First-principles data

LaRu2Al10 (Cmcm, #63)
functional: DFT (r2SCAN)
density of states at the Fermi energy: 0.23 per eV per atom

LuPt2B (P6222)
functional: DFT (r2SCAN)
density of states at the Fermi energy: 0.19 per eV per atom

BiMnSe3 (P21/m, #11)
functional: r²SCAN+rVV10
density of states at the Fermi energy: 0.34 per eV per atom

Sc3Ru3SiSb2 (P-62m, #189)
functional: DFT (r2SCAN)
density of states at the Fermi energy: 0.28 per eV per atom